hybrid DFT (HSE06) gives a neutral Fe vacancy defect in La2FeAlO6 (space group I4/m) (40-atom supercell, elemental reference states) (remark: not the ground state; doubtful: it includes the strain energy of another functional's geometry) a formation enthalpy of 9.48 eV. DFT (LDA) gives neutral antisite Ge on the Si sublattice (next to 4 Ge) in ordered Si0.5Ge0.5 (space group R3) (Ge-rich environment, 32 atoms per supercell) (remark: doubtful: it includes the strain energy of another functional's geometry) a formation enthalpy of 0.24 eV. r2SCAN+rVV10 gives neutral O at an interstitial site in Na2LiCoH6 (space group P-3m1) (60-atom supercell, elemental reference states) a formation enthalpy of -2.79 eV. optPBE-vdW predicts that neutral H at an interstitial site in Hf5Sb3 (space group Fmmm) (Hf-rich environment, 32 atoms per supercell) (remark: doubtful: it includes the strain energy of another functional's geometry) has a formation enthalpy of -0.53 eV. r2SCAN+D3(BJ) gives a neutral O vacancy (next to 1 Mg and 3 Zn) in MgZnO2 (space group P-421m) (32-atom cell, from the pure elements) a formation enthalpy of 4.68 eV. DFT-PBEsol gives a neutral Cu vacancy defect in RuPt2CuAl2 (space group P-4m2) (24-atom supercell, elemental reference states) a formation enthalpy of 1.11 eV. r2SCAN+SOC gives a neutral Pd vacancy defect (site 4 of 5) in ZrPd14Sn (space group P4/mmm) (32-atom supercell, elemental reference states) (remark: doubtful: it includes the strain energy of another functional's geometry) a formation enthalpy of 1.06 eV. DFT-PBEsol predicts that a neutral S vacancy defect (next to 4 Zn) in ordered Hg0.2Zn0.8S0.4Te0.6 (space group Cm) (30-atom supercell, elemental reference states) has a formation enthalpy of 3.38 eV. DFT (r2SCAN) gives a neutral Zn-on-N antisite in AcZn2VN4 (space group I-42m) (32-atom cell, from the pure elements) a formation enthalpy of 4.40 eV. PET-OMat-S (machine-learned potential) predicts that a neutral In vacancy defect (next to 8 Hf and 4 In) in Hf5In3 (space group Cmmm) (In-rich environment, 32 atoms per supercell) has a formation enthalpy of 1.81 eV. r2SCAN+SOC gives a neutral Mo vacancy defect (site 2 of 7) in ordered W0.1875Mo0.8125 (space group Amm2) (Mo-rich environment, 32 atoms per supercell) (remark: doubtful: it includes the strain energy of another functional's geometry) a formation enthalpy of 3.19 eV. hybrid DFT (HSE06) predicts that a neutral Bi vacancy (site 1 of 3) in Bi2S3 (space group P-1) (30-atom cell, Bi-rich) (remark: doubtful: it includes the strain energy of another functional's geometry) has a formation enthalpy of 2.80 eV. r2SCAN+D4 gives a neutral Ba interstitial in Ba2Sr6Au (space group Fm-3m) (36-atom supercell, elemental reference states) a formation enthalpy of 1.64 eV. r2SCAN+D3(BJ) predicts that a neutral Sc vacancy in Sc3SiC (space group Pm-3m) (40-atom cell, from the pure elements) has a formation enthalpy of 2.66 eV. DFT-PBEsol gives a neutral C vacancy defect (site 2 of 6) in TiMoSiC3 (space group P3m1) (48-atom supercell, elemental reference states) (remark: doubtful) a formation enthalpy of -0.53 eV. DFT-PBEsol gives a neutral Bi vacancy in InSnBi (space group P3m1) (27-atom cell, from the pure elements) a formation enthalpy of 0.14 eV.